First-principles data

Crystal & Space group & System & Functional & Remark & Result & lab value \\
\hline
WSiO5 & P4/n & - & r2SCAN+U & - & mass per unit volume 5.79 g cm⁻³; energy above the convex hull of competing phases 23 meV/atom & - \\
Hg2Ta2O7 & Fd-3m & (111) surface & r2SCAN+rVV10 & may be polar & surface energy σ 1.5 J/m² & - \\
As2 O5 Zr1 & No. 2 & - & r2SCAN+rVV10 & - & net magnetic moment μ 0.0 μ_B/atom & - \\
magnesium selenate (MgSeO4) & No. 63 & - & r²SCAN & - & ΔEf -1.6 eV/atom & MgSeO4 (phase not stated): formation enthalpy -1.673 eV/atom (298 K) \\
Mg2AlB2 & Cmmm & - & r²SCAN & - & ΔEf 0.0 eV/atom & - \\
Al2 Ti1 (4 0 -1) & No. 12 & - & GGA-PBEsol & - & surface energy σ 1.7 J/m² & - \\
Hf7Au6Al2N5 & Cm & (001) surface & r²SCAN & - & non-dissociative H2O adsorption energy with the r2SCAN functional -0.28 eV & - \\
C3 Ca2 & No. 205 & - & r²SCAN & - & mass per unit volume 2.33 g cm⁻³; energy above the convex hull of competing phases 22 meV/atom; crystal binding energy relative to isolated atoms 5.66 eV/atom & - \\
Al2 Ni1 O6 Ti1 & No. 146 & - & r2SCAN+U & the magnetic order is undecided & maximum on-site magnetic moment 1.68 μ_B; saturation magnetization 0.25 T; energy advantage of parallel spin alignment over the best alternative arrangement 0.0 meV per magnetic atom & - \\
Cu2 Ni3 Sc1 (10-14) & No. 160 & non-spin-polarized & r²SCAN & - & surface energy σ 2.1 J/m² & - \\
As3 Li1 Si8 (0 0 1) & No. 11 & - & r²SCAN & - & non-dissociative H2O adsorption energy with the r2SCAN functional -1.07 eV & - \\
Ca2 F5 I1 Li2 & No. 129 & - & r²SCAN & - & calculated band gap Eg 4.5 eV & - \\
Li2GeO3 & Cmc21 & - & r²SCAN & - & modulus of rigidity 45 GPa; modulus of elasticity 112 GPa & - \\
Rh1 Tc1 V6 (1 0 2) & No. 139 & - & r²SCAN & - & work function φ 4.0 eV & - \\
Al4 C7 Hf2 Si2 & No. 166 & - & r²SCAN & - & net magnetic moment μ 0.0 μ_B/atom & - \\
Ag2 Hg1 S4 Si1 & No. 82 & - & HSE & - & calculated lowest direct bandgap 2.18 eV; calculated energy gap including spin-orbit interaction 1.92 eV & - \\
Ge1 Rh16 V4 Zn19 & No. 6 & - & r²SCAN & - & mass per unit volume 9.80 g cm⁻³; energy above the convex hull of competing phases 49 meV/atom; crystal binding energy relative to isolated atoms 3.87 eV/atom; N(EF) 0.33 per eV per atom & - \\
As1 Gd1 O3 (0 0 1) & No. 62 & - & r²SCAN & - & surface energy σ 0.4 J/m² & - \\
Ca1 Na12 O7 (11-20) & No. 148 & - & r2SCAN+rVV10 & - & semilocal ionization energy 2.90 eV; electron affinity Eea calculated with a semilocal XC functional 0.74 eV & - \\
Ir1 Re1 Si2 (1 0 2) & No. 4 & - & r²SCAN & - & work function φ 4.8 eV & - \\
ordered IrGa0.75Al0.25 & No. 229 & neutral iridium monovacancy, iridium chemical potential at its upper limit & r²SCAN & - & defect formation enthalpy ΔHf -0.2 eV & - \\
ordered Fe3Sn0.5Ge0.5 & No. 187 & - & r²SCAN & - & net magnetic moment μ 2.0 μ_B/atom & - \\
rhenium ditelluride (ReTe2) & No. 2 & - & HSE & - & calculated band gap Eg 0.9 eV & - \\
Lu2 S4 Sn1 & No. 92 & - & r²SCAN & - & net magnetic moment μ 0.0 μ_B/atom & - \\